Computed values

formula & space group & system & theory & remark & result \\
\hline
WCoNi2 & I4/mmm & - & DFT (PBEsol) & - & N(E) within ~0.4 eV of EF 0.929 states/eV per atom \\
CrSeBr & - & Sb dopant on a Se site in a sheet, 1 of 12 replaced & HSE06 hybrid DFT & doubtful & electron affinity χ 5.50 eV \\
Nb3MoS7Se & R3m, No. 160 & neutral vacant Nb site (site 3 of 3), 36-atom cell, μi = μi(pure element) & optB88-vdW & doubtful: it includes the strain energy of another functional's geometry & E_form 5.80 eV \\
Pt12HfIn7 & P-6m2, No. 187 & near configuration & r2SCAN meta-GGA & doubtful: the reference from which the result counts may be unsound & pair interaction energy (negative = attractive) -0.148 eV \\
ordered In0.8Ga0.2As(100) slab & I-4, No. 82 & film thickness 14.2 Å & MACE-MPA-0 (machine-learned potential) & - & surface energy per unit area 0.70 J m⁻² \\
Hf2Ni3 & Cmce, No. 64 & - & r2SCAN+rVV10 & - & N(E) within ~0.4 eV of EF 0.865 states/eV per atom \\
AuCu5 & P-62m & (10-10) surface, 7.8 Å film & HSE06 hybrid DFT & - & calculated VBM–CBM gap 0.00 eV \\
Ni3PtPd8Tl4 & I4/mmm, No. 139 & - & MACE-MPA-0 (machine-learned potential) & - & bulk modulus K 119 GPa \\
RuRh4(001) slab & I4/m, No. 87 & film thickness 3.8 Å & rVV10 & - & electron work function 5.43 eV \\
MgAgInSe3 & Cm, No. 8 & - & r2SCAN meta-GGA & - & average distance d_avg from Se to the 4 nearest atoms 2.613 Å \\
LaNi2In & R-3m, No. 166 & - & SevenNet-0 (machine-learned potential) & - & lowest zone-centre optic mode frequency (negative when imaginary) 67.67 cm⁻¹ \\
Ir8Cu & I4/mmm & (110) surface, 11.4 Å film & HSEsol & - & calculated VBM–CBM gap 0.00 eV \\
TaRu3Si2 & P4/mmm & - & PET-OMat-S (machine-learned potential) & - & ΔEf -0.54 eV/atom \\
MgCd3Hg2S6 & Cm, No. 8 & Au dopant on a Hg site (site 1 of 2), 1 of 6 replaced & DFT-LDA & doubtful: the moment doesn't fit the electron count, so bands are partly filled on this k-mesh & cell spin magnetic moment 0.611 μB; maximum site-projected spin moment 0.127 μB \\
Ti2Rh4Ni2B(101) slab & I4/mmm, No. 139 & film thickness 8.8 Å & r2SCAN+rVV10 & - & surface energy per unit area 2.70 J m⁻² \\
V3Ni4Si4 & Immm, No. 71 & neutral vacant Ni site, 33 atoms per supercell & HSE06 hybrid DFT & - & N(E) within ~0.4 eV of EF 0.502 states/eV per atom \\